Computed values

crystal  space group  case  functional  remark  result
InSbSeTe2  -  sheet  PBE  -  nearest-neighbor distance averaged over all atoms 2.927 angstrom; thickness d from the bottommost to the topmost atom 7.051 angstrom; lattice parameter along the a axis 4.216 angstrom; average of the 3 shortest interatomic distances from the In site 2.742 angstrom
BaCdF$_{2}$Cl$_{2}$  No. 166  -  PBEsol  doubtful  nearest-neighbor distance averaged over all atoms 2.454 angstrom; c-axis length 20.08 angstrom; average of the 2 shortest interatomic distances from the Cd site 2.360 angstrom
gamma′-trinickel aluminide  No. 221  +2.4% uniaxial strain along [001], other dimensions held  PBEsol  -  nearest-neighbor distance averaged over all atoms 2.488 angstrom; shortest center-to-vertex distance in the Al coordination polyhedron 2.488 angstrom; maximum distance from Al to its first-shell neighbors 2.518 angstrom
WMoS2Se2  P3m1  +1.2% shear strain between [11-20] and [0001]  PBE+D3(BJ)  -  nearest-neighbor distance averaged over all atoms 2.457 angstrom; shortest center-to-vertex distance in the W coordination polyhedron 2.411 angstrom; maximum distance from W to its first-shell neighbors 2.531 angstrom
ScMg  No. 221  on the lattice of CeMg  PBE  -  nearest-neighbor distance averaged over all atoms 3.332 angstrom; average of the 8 shortest interatomic distances from the Sc site 3.332 angstrom
rhombohedral lanthanum aluminate  No. 167  +3% biaxial strain in the (11-20) plane, other dimensions held  LDA  -  nearest-neighbor distance averaged over all atoms 2.033 angstrom; shortest center-to-vertex distance in the Al coordination polyhedron 1.913 angstrom; maximum distance from Al to its first-shell neighbors 1.932 angstrom
In4Ga2As3Sb3  C2  +2.4% uniaxial strain along [001], other dimensions held  r2SCAN  -  nearest-neighbor distance averaged over all atoms 2.608 angstrom; shortest center-to-vertex distance in the Ga coordination polyhedron 2.510 angstrom; maximum distance from Ga to its first-shell neighbors 2.689 angstrom
Mn$_{2}$Ni$_{4}$ZnSi  No. 166  on the lattice of Mn2Ni4HgSi  PBEsol  -  nearest-neighbor distance averaged over all atoms 2.465 angstrom; average of the 14 shortest interatomic distances from the Zn site 2.694 angstrom